NH₆AsO₄ (I4̄2d) by r2SCAN => lattice parameter a 7.583 angstrom, c-axis length 7.797 angstrom [observed: a = 7.72, c = 7.76 Å (H2_2 (KH2PO4 type))]
TaMn2 (P63/mmc) by PBE => lattice parameter a 4.807 angstrom, c-axis length 7.925 angstrom [observed: a = 4.864, c = 7.943 Å (C14)]
spinel CdIn₂S₄ by PBE+D3 => heat of formation -0.7 eV atom⁻¹
L12 NbRh₃ by PBE => isotropic shear modulus 149 GPa, polycrystalline Young's modulus E 374 GPa, polycrystalline Poisson's ratio ν 0.254, C11 401 GPa, C12 179 GPa, C13 179 GPa